DFT results

- gas-phase dissociative ionization e⁻ + In(CH2tBu)Cl2 → In(CH2tBu)Cl⁺ + Cl + 2 e⁻: PBE0-D3(BJ)//ωB97X-D3(BJ) (remark: not checked against measurements) 0 K thermochemical threshold energy 10.41 eV
- otherwise clean Si(001)-2×1, reaction Br* + H* → HBr(g) (recombinative desorption) at neighbouring atoms of two dimers in one row (Si-Br and Ge-H), 2.36 nm² cell: HSE06-D3(BJ)//r2SCAN+rVV10 (remark: r2SCAN+rVV10 missed its lab check on barriers; a state with two lone dangling bonds may have a lower, spin-polarized form; no saddle was found) ΔE‡ 2.36 eV
- Rh(CH2CHCH2)2(CH2CCH2) adsorbed on Si-terminated MnP-type RhSi(011) (axes b < a < c): RPBE//rev-vdW-DF2 (remark: the same calculation in rev-vdW-DF2 missed its lab check) ΔE$_{f}$ (vs. Rh(s), CH$_{4}$(g), H$_{2}$(g)) 11.26 eV
- neutral Ca atom interacting with a neutral Rb atom in vacuum, lowest electronic state identified: scalar-relativistic r2SCAN energy of the next electron configuration found above the lowest at 3 Å separation 0.27 eV, energy of the next electron configuration found above the lowest at 3.25 Å separation 0.05 eV, energy of the next electron configuration found above the lowest at 3.5 Å separation 0.16 eV, energy of the next electron configuration found above the lowest at 3.75 Å separation 0.32 eV
- the reaction Al(C2H5)3* → Al(C2H5)2* + C2H5* on Al/Ni-terminated NiAl(110) precovered with 3.0 (Cp) per nm², 1.64 nm² cell: RPBE//rev-vdW-DF2 (remark: the reactant is unbound in this method, so this means little) E$_{a}$ from the adsorbed reactant 2.21 eV
- TiB2 (space group P6/mmm), H migration by the interstitial mechanism, at the highest saddle for diffusion in three dimensions, H next to 2 B: r²SCAN net Bader charge of hydrogen -0.89 e, H Bader volume 3.8 Å3
- Si$_{2}$N$_{2}$O in the amorphous state, reaction Si-O + H2O → Si-OH + H-O of one molecule with one Si-O bond, for one representative 1.61 Å Si–O bond, attacked Si coordinated by 3 O and 1 N, leaving O by 2 Si, Si–O–Si angle 122°: PBE0-D3(BJ) on r2SCAN+rVV10 geometries (remark: barely checked against measurements; a learned potential made the glass; probably about 0.2 eV too low, to judge by coupled cluster on molecules; the attacked bond doesn't fully break) E(TS) − E(free molecule) − E(empty glass) 2.40 eV, activation energy E$_{a}$ from the lowest-energy pre-reaction state at the bond 2.52 eV
- amorphous SiO2 with 4.1 OH per nm², band of the bend of CH bonded to two C (the 3rd highest in wavenumber of 6 such; 2 modes per cell) at the reacting site after the step O-H* + SiPh(OMe)3 → O-SiPh(OMe)2* + MeOH, 1.5 nm² cell: r2SCAN+rVV10 (remark: one small patch, and a learned potential made the glass; the product may have lower forms) weight of the assigned motion in the band 79 %